First-principles data

Formula	Space group	System	Method	Remark	Result	observed
Li4SnSiS6	P1	-	rSCAN	doubtful: it includes the strain energy of another functional's geometry	alloy formation enthalpy from the Cc parent compounds Li2SiS3 and Li2SnS3 2.876 meV/atom	-
Pb2TeSe	Pmmm, #47	-	LDA	-	E_form -0.43 eV atom⁻¹	-
Ti4GaC2	Cmcm, #63	neutral gallium-on-carbon antisite (GaC), periodic cell with 42 atoms	r2SCAN	-	electronic density of states near the Fermi level (within about 0.4 eV) 0.494 states/eV per atom	-
In3As2Sb	P-3m1	neutral In-on-As antisite, 24-atom cell, from the pure elements	PBEsol+D3(BJ)	doubtful: it includes the strain energy of another functional's geometry	energy of formation 0.46 eV	-
FeGe2	I4/mcm	Zn substituting for Fe, 1 in 8	PBEsol+DMFT	-	largest persistent d-electron local moment in the paramagnet 1.104 μ_B; largest instantaneous d-shell magnetic moment 1.969 μ_B	-
CdGePAs	Cc, #9	silicon replacing phosphorus (SiP), site fraction 1/8	HSE06	-	calculated width of the largest electronic gap close to EF 0.758 eV; calculated HOMO-LUMO gap 0.000 eV	-
V4AuCuC2(11-20)	P-6m2, #187	4.3 Å thick layer	PBEsol	-	electron work function 4.37 eV	-
RhHg2	P4/mmm, #123	neutral missing mercury atom (VHg), Rh-rich limit, 24-atom supercell	HSE06	doubtful: it includes the strain energy of another functional's geometry	energy of formation 1.88 eV	-
CoOsF6(11-20)	R-3, #148	5.2 Å thick layer	r²SCAN+rVV10	doubtful: the reference from which the result counts may be unsound	surface formation energy 0.96 J m⁻²	-
Cu2InSe2S(010)	Cc, #9	11.7 Å thick layer	HSE12s	-	calculated VBM–CBM gap 0.00 eV	-
Au5Zn2(001)	C2/c, #15	7.3 Å thick layer	r2SCAN	doubtful	electronic density of states near the Fermi level (within about 0.2 eV) 0.286 states/eV per atom	-
Zn4Al	R-3m	(0001) surface, 10.9 Å film	LDA	-	electronic density of states near the Fermi level (within about 0.2 eV) 0.324 states/eV per atom	-
Co3Ag2Cu2	I4mm, #107	-	EAM (force field)	-	B0 133 GPa	-
FrCrSe2	-	(11-20) film, about 8 Å thick (on the ordered crystal's own axes)	PBEsol	-	unit-cell edge length a 6.712 angstrom; b 8.264 angstrom; nearest-neighbor distance averaged over all atoms 2.717 angstrom; thickness between the outermost atoms 7.168 angstrom	-
Au7Bi	Fm-3m, #225	tin replacing bismuth (SnBi), site fraction 1/4	HSE06	doubtful	substitution energy -0.70 eV	-
In3Te	P4/mmm, #123	-	r2SCAN	-	unit-cell edge length a 4.013 angstrom; c-axis lattice parameter 7.146 angstrom; ρ 6.811 g/cm³; nearest-neighbor distance averaged over all atoms 3.341 angstrom; minimum nearest-neighbour distance 3.328 angstrom	-
VSn(110)	I4/mmm, #139	9.0 Å thick layer	r2SCAN	-	electron work function 4.49 eV	-
rock-salt InN	Fm-3m, #225	iron replacing indium (FeIn), site fraction 1/16	HSE06	-	calculated width of the largest electronic gap close to EF 1.025 eV; calculated HOMO-LUMO gap 1.025 eV; M_tot per cell 5 μ_B; maximum atom-resolved spin moment 4.072 μ_B	undoped InN (P63mc): band gap 0.7 eV (300 K, direct)
G-phase MnAl12	-	ruthenium replacing manganese (RuMn), site fraction 1/4	PBEsol	-	substitution energy -0.99 eV	-
FePt2	I41/amd, #141	-	PBEsol	-	unit-cell edge length a 3.828 angstrom; c-axis lattice parameter 22.97 angstrom; ρ 17.60 g/cm³; nearest-neighbor distance averaged over all atoms 2.672 angstrom; minimum nearest-neighbour distance 2.653 angstrom	-
HfAu2Al	P63/mmc	(10-10) surface, 3.8 Å film	HISS	-	electron work function 4.09 eV	-
ZrTi2V2N5	I4/mmm, #139	-	PBEsol	-	average volume per atom 9.6 Å³ per atom	-
Fe5CoNi4(110)	P4/mmm, #123	3.5 Å thick layer	PBEsol	-	electronic density of states near the Fermi level (within about 0.2 eV) 1.100 states/eV per atom; spin polarisation in the vicinity of the Fermi level -68.67 %; maximum atom-resolved spin moment 2.895 μ_B	-
HfTi4N	P-1	neutral Ti vacancy (13-fold site), 36-atom cell, from the pure elements	r2SCAN	-	energy of formation 3.20 eV	-